Calculated properties

La5RuSn2 (space group Pbam, #55), (010) facet, 6.2 Å thick film; r2SCAN; γ_surf: 0.86 J/m^2